Simulation summary

DFT-r2SCAN predicts that an In dangling bond (back-bonded to two P and one O) near the HfO$_{2}$/In-terminated InP(001) interface (0.9 Å into the InP from interface 2, the lower cation-terminated (001) face of InP against HfO2, total charge +1, reaction: In-H → bare In + H in a nearby bond) (remark: one path at one site in one model; the products have a lower arrangement; not checked against measurements) has an E$_{fin}$ relative to the neutral passivated site and a separate hole at the InP VBM of -0.04 eV.